Within DFT (PBEsol), neutral Vac$_{Zr}$ (site 1 of 2) in monoclinic Hf$_4$Zr$_3$N$_7$ (C2/m, #12) (42-atom simulation cell) is found to have a density of states within about 0.4 eV of the Fermi level of 0.288 states/eV per atom. Within DFT (PBEsol), ordered Ba0.5Sr0.5RhCoSn2 (Imma) is found to have a density of states within about 0.4 eV of the Fermi level of 0.798 states/eV per atom, a highest zone-centre vibration of the computed cell of 219.9 cm⁻¹ and an energy of mixing from BaRhCoSn2 and SrRhCoSn2 in the P4/nmm structure of 1.588 meV/atom. Within DFT (PBEsol), neutral Vac$_{As}$ (site 2 of 3) in monoclinic In$_3$Al$_2$As$_5$ (C2/m, #12) (30-atom simulation cell) is found to have a density of states within about 0.4 eV of the Fermi level of 0.356 states/eV per atom. Ag$_{Au}$ in trigonal Ni$_2$AuSe$_3$ (P$\bar{3}$m1, #164) (1 out of 6) was studied in v2-sregTM, where its density of states within about 0.4 eV of the Fermi level equals 0.350 states/eV per atom. Within BEEF-vdW, monoclinic Sr$_3$Pd$_7$Si$_2$ (C2/m, #12) is found to have a density of states within about 0.4 eV of the Fermi level of 0.398 states/eV per atom. monoclinic YPt$_3$P (Pm, #6) was studied in DFT (PBEsol), where its density of states within about 0.4 eV of the Fermi level equals 0.468 states/eV per atom. Within AM05, S$_{O}$ (next to 2 Ta) in tetragonal Ba$_2$FeTaO$_6$ (P4/mmm, #123) (1 out of 24) (remark: not the ground state) is found to have a density of states within about 0.4 eV of the Fermi level of 0.203 states/eV per atom, a spin polarisation near the Fermi level of -48.98 % and a largest spin moment on one atom of 3.567 μB. Within DFT (r2SCAN), Lu substituting for Sc in Sc2C (P-3m1) (1 in 18) is found to have a density of states within about 0.4 eV of the Fermi level of 0.731 states/eV per atom. Neutral Vac$_{Ta}$ in hexagonal TaRu$_3$ (P6$_3$/mmc, #194) (24-atom simulation cell) was studied in rVV10, where its density of states within about 0.4 eV of the Fermi level equals 1.224 states/eV per atom. rhombohedral Ti$_3$GaC (R$\bar{3}$m, #166) was studied in hybrid DFT (HSE06), where its density of states within about 0.4 eV of the Fermi level equals 0.449 states/eV per atom. Within TM, orthorhombic Nb$_2$W$_2$Ge$_3$Si$_5$ (Pmm2, #25) is found to have a density of states within about 0.4 eV of the Fermi level of 0.271 states/eV per atom. Within DFT (r2SCAN), Zn$_{Ag}$ in tetragonal SrAgCuSi$_2$ (I$\bar{4}$m2, #119) (1 out of 5) is found to have a density of states within about 0.4 eV of the Fermi level of 0.294 states/eV per atom. hexagonal NbMo$_3$S$_4$Se$_4$ (P$\bar{6}$m2, #187) was studied in DFT-LDA, where its density of states within about 0.4 eV of the Fermi level equals 0.230 states/eV per atom. Fe substituting for Co in CoB (I41/amd) (1 in 16) was studied in DFT (r2SCAN), where its density of states within about 0.4 eV of the Fermi level equals 0.461 states/eV per atom, its spin polarisation near the Fermi level equals -35.03 % and its largest spin moment on one atom equals 1.694 μB. Within DFT (r2SCAN), trigonal TiPtS$_4$ (P$\bar{3}$m1, #164) is found to have a density of states within about 0.4 eV of the Fermi level of 0.145 states/eV per atom. Cd$_{Cu}$ in orthorhombic PdCuSn$_4$ (Fmmm, #69) (1 out of 4) was studied in optPBE-vdW, where its density of states within about 0.4 eV of the Fermi level equals 0.413 states/eV per atom. Ge substituting for Pt (next to 11 Pt and 1 Ti) in TiPt8 (I4/mmm) (2.5% Ge) was studied in rev-vdW-DF2, where its density of states within about 0.4 eV of the Fermi level equals 0.805 states/eV per atom. tetragonal Hf$_2$Ir (I4/mcm, #140) was studied in DFT (PBEsol), where its density of states within about 0.4 eV of the Fermi level equals 0.961 states/eV per atom. Li$_{Zn}$ (4-fold site) in orthorhombic Ba$_2$Au$_4$AgZn$_3$ (C222, #21) (1 out of 9) was studied in SOGGA, where its density of states within about 0.4 eV of the Fermi level equals 0.403 states/eV per atom. Neutral Vac$_{Ru}$ (12-fold site) in cubic Zr$_4$Ru$_7$Ge$_6$ (Im$\bar{3}$m, #229) (34-atom simulation cell) was studied in hybrid DFT (HSE06), where its density of states within about 0.4 eV of the Fermi level equals 0.337 states/eV per atom. Within r²SCAN+D4, neutral Vac$_{In}$ (site 4 of 4) in monoclinic CaCu$_4$In$_8$ (C2/m, #12) (26-atom simulation cell) is found to have a density of states within about 0.4 eV of the Fermi level of 0.317 states/eV per atom. orthorhombic Ta$_2$NbW$_9$ (Immm, #71) was studied in DFT (PBEsol), where its density of states within about 0.4 eV of the Fermi level equals 0.410 states/eV per atom, its shear modulus (Hill average) equals 130.6 GPa, its Young's modulus (Hill average) equals 340.9 GPa, its highest zone-centre vibration of the computed cell equals 253.6 cm⁻¹, its Poisson's ratio (Hill average) equals 0.305 and its longitudinal speed of sound in a polycrystal equals 5.065 km/s. Zr$_{Al}$ (6-fold site) in δ-Al$_3$Ni$_2$ (1 out of 18) was studied in mBEEF, where its density of states within about 0.4 eV of the Fermi level equals 0.299 states/eV per atom. hexagonal Sr$_2$RuGa$_3$ (P6$_3$/mmc, #194) was studied in HSE03, where its density of states within about 0.4 eV of the Fermi level equals 0.498 states/eV per atom.